TaN in P-6m2, In on Ta's site, rich limits set by the pure elements or spontaneous vacancies, ignoring other compounds
functional: PBEsol on r2SCAN geometries
remark: not checked against measurements
dissolution energy of In from bulk In (Ta-rich): 5.22 eV
dissolution energy of In from bulk In (N-rich): 2.55 eV

Co (cobalt) in Fm-3m, one helium atom captured by a single vacancy, spin-polarized ferromagnetic, He occupying a vacancy with 12 nearest Co, vacancy formation energy added, He drawn from gaseous He
functional: PBEsol on rescaled RPBE geometries
remark: not checked against measurements
E_sol (no ZPE): 4.03 eV
E_sol incl. RPBE ZPE: 4.10 eV

amorphous Si3N4 with one added Pt atom, charge state q = +2, electron chemical potential at midgap, average over the cells' most stable sites
functional: r2SCAN+rVV10 on r2SCAN geometries
remark: not checked against measurements; a learned potential made the glass; the guest binds to a flaw of the glass in some cells
solution energy relative to bulk Pt: 3.46 eV
E_sol (ref. free Pt atom): -2.65 eV

ScAl in Pm-3m, potassium atom occupying an aluminum lattice site (K_{Al})
functional: PBEsol on r2SCAN geometries
remark: not checked against measurements
K impurity formation energy, referenced to bulk K and bulk Al: 4.36 eV

Mo3Si in Pm-3n, Hf on Mo's site, rich limits set by the pure elements or spontaneous vacancies, ignoring other compounds
functional: r2SCAN
remark: not checked against measurements
dissolution energy of Hf from bulk Hf (Mo-rich): -0.13 eV
dissolution energy of Hf from bulk Hf (Si-rich): -0.57 eV

Nb4N3 in I4/mmm, Ag on Nb's site, the lowest of the inequivalent sites, rich limits set by the pure elements or spontaneous vacancies, ignoring other compounds
functional: r2SCAN
remark: not checked against measurements
dissolution energy of Ag from bulk Ag (Nb-rich): 3.23 eV
dissolution energy of Ag from bulk Ag (N-rich): 1.60 eV

a-Na2Si2O5, one Ar atom, most stable location in one simulation box, center-to-nearest-atom distance in undisturbed glass: 2.82 Å, shortest contact: Ar···Na 2.89 Å
functional: r2SCAN on r2SCAN+rVV10 geometries
remark: not checked against measurements; a learned potential made the glass
E_sol (vs. free gas, < 0 if bound): 0.14 eV

amorphous GeSe2, one NH3 molecule, at one cell's lowest site, centred 2.51 Å from the nearest atom of the undisturbed glass, closest contact N to Se 2.71 Å
functional: r2SCAN+rVV10
remark: not checked against measurements; a learned potential made the glass; counted from a lower form of the glass
E_sol (vs. free gas, < 0 if bound): -0.67 eV
ZPE term in the dissolution energy: 0.07 eV

HfC in Fm-3m, interstitial Pt
functional: PBEsol on r2SCAN geometries
remark: not checked against measurements; it pushes an atom of C off its site
solution energy of Pt relative to bulk Pt: 6.90 eV

NbC (niobium carbide) in Fm-3m, silicon atom occupying a niobium lattice site (Si_{Nb})
functional: r2SCAN
remark: not checked against measurements
Si impurity formation energy, referenced to bulk Si and bulk Nb: 3.59 eV

Mo2C (dimolybdenum carbide) in Pbcn, osmium atom occupying a carbon lattice site (Os_{C}), Δμi ≤ 0 and vacancy E_f ≥ 0 as the only bounds on the rich limits, no limits from other compounds
functional: r2SCAN
remark: not checked against measurements
dissolution energy of Os from bulk Os (Mo-rich): 5.07 eV
dissolution energy of Os from bulk Os (C-rich): 5.58 eV

MoC in P-6m2, Ag on C's site
functional: RPBE on r2SCAN geometries
remark: not checked against measurements
solution energy of Ag relative to bulk Ag and diamond: 8.70 eV

TiSi (titanium monosilicide) in Pnma, tin interstitial defect (Sn_{i})
functional: optB86b-vdW on r2SCAN geometries
remark: not checked against measurements; it pushes an atom of Si off its site
solution energy of Sn relative to bulk Sn: 5.57 eV

ZrSi2 (zirconium disilicide) in Cmcm, one O atom captured by the Zr monovacancy, O adjacent to 2 Si, relative to the defect-free crystal and gas-phase O2, pure Zr as reservoir for the removed Zr
functional: r2SCAN
remark: not checked against measurements
E_sol (no ZPE): 1.53 eV
solution energy E_sol including zero-point energy: 1.56 eV

Ta4N5 in I4/m, osmium interstitial defect (Os_{i})
functional: optB86b-vdW on r2SCAN geometries
remark: not checked against measurements
solution energy of Os relative to bulk Os: 4.54 eV

amorphous Ta3N5 with one added Ir atom, charge state q = +3, electron chemical potential at midgap, average over the cells' most stable sites
functional: PBEsol on r2SCAN geometries
remark: not checked against measurements; a learned potential made the glass
solution energy relative to bulk Ir: -0.16 eV
E_sol (ref. free Ir atom): -8.53 eV

NiSi2 (nickel disilicide) in Fm-3m, manganese atom occupying a silicon lattice site (Mn_{Si}), Δμi ≤ 0 and vacancy E_f ≥ 0 as the only bounds on the rich limits, no limits from other compounds
functional: optB86b-vdW on r2SCAN geometries
remark: not checked against measurements
dissolution energy of Mn from bulk Mn (Ni-rich): -0.53 eV
dissolution energy of Mn from bulk Mn (Si-rich): -0.04 eV

Ta5N6 in P63/mcm, interstitial F, most stable site, F next to 6 N and 2 Ta, F taken from F2 gas
functional: PBEsol on rescaled r2SCAN geometries
remark: not checked against measurements; the real crystal is probably full of vacancies, unlike this ideal one
E_sol (no ZPE): 0.18 eV
solution energy E_sol with r²SCAN ZPE: 0.22 eV

NbB2 (niobium diboride) in P6/mmm, manganese atom occupying a niobium lattice site (Mn_{Nb})
functional: PBEsol on r2SCAN geometries
remark: not checked against measurements
Mn impurity formation energy, referenced to bulk Mn and bulk Nb: 1.69 eV

a-La2O3, one He atom, most stable location in one simulation box, center-to-nearest-atom distance in undisturbed glass: 2.62 Å, shortest contact: He···O 2.68 Å
functional: rev-vdW-DF2 on r2SCAN+rVV10 geometries
remark: not checked against measurements; a learned potential made the glass
E_sol (vs. free gas, < 0 if bound): 0.20 eV

AuAl2 (purple plague) in Fm-3m, antimony atom occupying a gold lattice site (Sb_{Au})
functional: PBEsol on r2SCAN geometries
remark: not checked against measurements
Sb impurity formation energy, referenced to bulk Sb and bulk Au: 2.05 eV

Ni2Si (dinickel silicide) in Pnma, hafnium atom occupying a silicon lattice site (Hf_{Si}), Δμi ≤ 0 and vacancy E_f ≥ 0 as the only bounds on the rich limits, no limits from other compounds
functional: optB86b-vdW on r2SCAN geometries
remark: not checked against measurements
dissolution energy of Hf from bulk Hf (Ni-rich): -0.74 eV
dissolution energy of Hf from bulk Hf (Si-rich): 0.87 eV

Ti5Si3 (pentatitanium trisilicide) in P63/mcm, magnesium interstitial defect (Mg_{i})
functional: optB86b-vdW on r2SCAN geometries
remark: not checked against measurements
solution energy of Mg relative to bulk Mg: 2.58 eV

Ta2C (tantalum hemicarbide) in P-3m1, zinc atom occupying a tantalum lattice site (Zn_{Ta})
functional: RPBE on r2SCAN geometries
remark: not checked against measurements
Zn impurity formation energy, referenced to bulk Zn and bulk Ta: 2.96 eV